DFT results

The (110) facet of tetragonal Pd<sub>5</sub>Ag in P4/mmm (11.7 Å film) was studied in HSE, where its theoretical band gap equals 0.00 eV.
A (110) film of MgTiCuIn (about 11 Å thick, with Al for the outermost In) was studied in HSEsol, where its theoretical band gap equals 0.00 eV.
Si<sub>In</sub> (next to 1 In and 3 S) in monoclinic In<sub>3</sub>GaSeS<sub>3</sub> in Pm (1 in 12) was studied in HSE, where its theoretical widest gap near the Fermi level equals 1.717 eV and its theoretical gap between filled and empty levels equals 0.000 eV.
Within r²SCAN, orthorhombic IrAu<sub>2</sub>Zn<sub>5</sub> in Fmmm is found to have a density of states within about 0.4 eV of the Fermi level of 0.259 states/eV per atom.
tetragonal HfFe<sub>4</sub>Ge<sub>2</sub> in P4<sub>2</sub>/mnm was studied in r2SCAN+rVV10, where its density of states within about 0.4 eV of the Fermi level equals 0.661 states/eV per atom, its spin polarisation near the Fermi level equals -35.48 % and its largest spin moment on one atom equals 2.621 μB.
Ti<sub>Si</sub> in wurtzite-stannite copper zinc silicon sulfide (1 in 4) was studied in HSE, where its lattice constant a equals 7.408 Å, its lattice constant b equals 6.492 Å, its lattice constant c equals 6.177 Å, its mean distance from the doped site to its 4 nearest neighbours equals 2.270 Å and its change in volume per atom equals 1.318 %.
Within GGA-PBEsol, neutral Mo<sub>Ag</sub> (site 1 of 2) in monoclinic Mo<sub>12</sub>PtAg<sub>2</sub>Al in P2/m (32-atom cell, from the pure elements) is found to have a formation energy of -1.07 eV.
The (010) facet of orthorhombic iridium tetrafluoride (IrF<sub>4</sub>) in Fdd2 (16.7 Å film) was studied in HSE, where its mean distance to the nearest neighbour equals 1.880 Å, its distance between the film's outermost nuclei equals 18.40 Å and its shortest distance between two atoms equals 1.819 Å.
Within HSE, neutral Al<sub>i</sub> in orthorhombic Y<sub>2</sub>ScNiCu<sub>2</sub>Al<sub>3</sub> in Amm2 (36-atom cell) is found to have a density of states within about 0.4 eV of the Fermi level of 0.465 states/eV per atom.
tetragonal AgCu in P4/nmm was studied in vdW-DF-C09, where its theoretical band gap equals 0.00 eV.
Within r2SCAN+D3(BJ), the (100) surface of HfSi2C3 in Imm2 (9.6 Å film) is found to have an electron affinity of 3.22 eV.
The (001) facet of orthorhombic Pd<sub>6</sub>Al<sub>5</sub> in Immm (6.4 Å film) was studied in HISS, where its work function equals 4.85 eV.
Within MEAM (force field), the (110) facet of tetragonal Pt<sub>3</sub>Cu<sub>2</sub> in P4/m (4.3 Å film) is found to have a surface energy of 1.91 J/m².
Pd<sub>Pt</sub> in hexagonal PtAg<sub>3</sub> in P-6m2 (1 in 9) was studied in r²SCAN, where its density of states within about 0.4 eV of the Fermi level equals 0.320 states/eV per atom.
trigonal Co<sub>2</sub>Pt<sub>3</sub>Ni in P-3m1 was studied in PET-OMat-S (machine-learned potential), where its elastic constant C44 equals 69.91 GPa, its Poisson's ratio (Hill average) equals 0.306, its longitudinal speed of sound in a polycrystal equals 4.566 km/s, its transverse speed of sound in a polycrystal equals 2.412 km/s and its elastic Debye temperature equals 337.0 K.
Neutral Fe<sub>Si</sub> (next to 1 Fe, 6 Mn and 6 Si) in rhombohedral Mn<sub>3</sub>FeSi<sub>4</sub> in R3 (32-atom cell) was studied in DFT-LDA, where its density of states within about 0.4 eV of the Fermi level equals 1.026 states/eV per atom, its spin polarisation near the Fermi level equals -6.13 %, its net spin moment of the cell equals 9.598 μB and its largest spin moment on one atom equals 1.774 μB.
Se<sub>Br</sub> in tetragonal Zn<sub>2</sub>PBr in P-4m2 (1 in 8) was studied in r2SCAN+D4, where its substitution energy equals 1.13 eV.
Within PET-OMAD-S (machine-learned potential), the (311) surface of CuSn2 in Fm-3m (9.6 Å film) is found to have a surface energy of 0.68 J/m².
Within HSE, Rb2K2HClBr2 in P2/m is found to have a lattice constant a of 7.977 Å, a lattice constant b of 4.697 Å, a lattice constant c of 8.012 Å, a density of 2.595 g/cm³, a mean distance to the nearest neighbour of 3.165 Å and a mean distance from K to its 6 nearest neighbours of 3.292 Å.
Within HSE, rhombohedral LaY<sub>2</sub>Fe<sub>9</sub> in R-3m is found to have a density of states within about 0.4 eV of the Fermi level of 0.571 states/eV per atom, a spin polarisation near the Fermi level of -57.97 % and a largest spin moment on one atom of 2.823 μB.
Neutral Sb<sub>Se</sub> (next to 3 Cu) in monoclinic CuSnSbSe<sub>3</sub> in P2<sub>1</sub>/m (24-atom cell, from the pure elements) was studied in DFT-LDA, where its formation energy equals 1.12 eV.
As substituting for N (site 1 of 3) in In2NP in P3m1 (1 in 9) was studied in TM (remark: doubtful: it includes the strain energy of another functional's geometry), where its substitution energy equals -0.82 eV.
A (100)-cut slab of TaAsO<sub>5</sub> (about 10 Å thick (on the ordered crystal's own axes), with Se for the outermost O) was studied in sX-LDA, where its electron affinity equals 4.86 eV.
trigonal RuNi<sub>2</sub>Al<sub>3</sub> in P-3m1 was studied in BEEF-vdW, where its density of states within about 0.4 eV of the Fermi level equals 0.531 states/eV per atom.